Computed values

At the DFT-PBE level, Ge₂NiPd₅Si (#6) (in the PtPd₅Ge₂Si lattice) shows a density of states within about 0.2 eV of the Fermi level of 0.257 states/eV per atom.
According to PET-MAD-S 1.6 (machine-learned potential), O₃SnZn (#12) (pressurized to 6 GPa) has a volume of 11.7 Å³/atom.
According to DFT-PBE, β-GaN (-1.2% (110) biaxial strain) has a lowest optical phonon at the zone centre (negative if imaginary) of 525.7 cm⁻¹.
According to DFT-PBEsol, Li2SrSnS4 (I-42m) (-1.2% uniaxial strain along [100]) has a hole mass (harmonic mean over directions) of 0.791 m_e, an energy relative to the unstrained cell of 0.669 meV/atom and a uniaxial stress, positive in tension of -0.825 GPa.
According to non-SCC DFTB (tight binding), O₂Si (#46) (+1.6% (001) biaxial strain) has an energy relative to the unstrained cell of 3.719 meV/atom and a mean in-plane stress, positive in tension of 2.211 GPa.
At the DFT-PBE level, SrCa2F6 (I4/mmm) (+1% biaxial strain in the (001) plane) shows a static permittivity of 9.3.
At the GFN1-xTB (tight binding) level, C₅Si₄Sn (#156) (pressurized to 3 GPa) shows a volume of 11.5 Å³/atom.
According to PET-OMAD-S (machine-learned potential), AlGa2As3 (P3m1) (remark: without LO-TO splitting) has a top optical phonon of 355 cm-1.